4H-SiC, Rh interstitial defect, 4H polytype, charge 0, spin 1/2, about C1 symmetry, nucleus: Si with 4 C at 1.85 to 2.01 Å and 1 Rh at 2.30 Å, 1.93 Å from the atom with the most spin by DD-PBE0 on HSE06 geometries (remark: the isotropic part lacks core polarization) -> isotropic ²⁹Si hyperfine coupling a 14.0 MHz, axial ²⁹Si hyperfine coupling b (A∥ = a + 2b) 0.41 MHz
diamond cubic Si, Ni–Zn defect pair (Niᵢ–Zn_Si), charge -1, spin 1/2, about Cs symmetry, nucleus: Si with 1 Ni at 2.30 Å and 4 Si at 2.35 to 2.45 Å, 2.3 Å from the atom with the most spin by DD-PBE0 on HSE06 geometries (remark: the isotropic part lacks core polarization) -> isotropic ²⁹Si hyperfine coupling a -6.12 MHz, axial ²⁹Si hyperfine coupling b (A∥ = a + 2b) -8.31 MHz
β-Si₃N₄, Re-for-Si substitution, charge +2, spin 1/2, about Cs symmetry, nucleus: Si with 4 N at 1.71 to 1.77 Å, 3.05 Å from the atom with the most spin by HSE06 (remark: the isotropic part lacks core polarization) -> isotropic ²⁹Si hyperfine coupling a -35.2 MHz, axial ²⁹Si hyperfine coupling b (A∥ = a + 2b) -2.81 MHz